DFT results

1. clean Si(001)-2x1 with its in-plane lattice constant changed by +3.0%, reaction Te (adatom) + Si (top layer) → Te (top layer) + Si (adatom) (an adatom's exchange into the top layer), 2.51 nm² surface cell: r2SCAN+rVV10 (remark: a bare dimer is flat rather than buckled in some state; its electronic state is in doubt; on this stretched face a flat dimer may be lower) zero-point correction to the activation barrier (from the start of the path) -0.04 eV
2. N2 adsorbed on Si-terminated ZrSi2(021) (axes c < a < b): rev-vdW-DF2 (remark: this method missed its lab check) adsorption energy (negative if bound) -0.37 eV, formation energy (against NH3(g) and H2(g)) 1.32 eV
3. a-InGaZnO$_4$ at a low density of 5.53 g/cm³, O atom (bonded to 2 In and 1 Ga at 1.83 to 2.23 Å), quenched sample no. 5, free of defects: LAK on r2SCAN geometries (remark: such values missed their lab check; a learned potential made the glass) quadrupole coupling C_Q of ¹⁷O 5.29 MHz
4. bridged organosilica glass (SiCOH) with 25% CH$_2$ and 75% O bridges (simulated as Si$_{32}$C$_{16}$O$_{48}$H$_{32}$), one CO2 molecule, site of lowest insertion energy in one supercell, nearest atom of the unperturbed glass 2.9 Å from its center, tightest contact O–H 2.66 Å, thermal motion neglected: r2SCAN+rVV10 (remark: the glass is a bond-switching model) Bader charge of the molecule -0.02 e, longest bond length in the molecule 1.170 Å, largest displacement of an atom of the glass 0.13 Å, strain energy of the glass 0.01 eV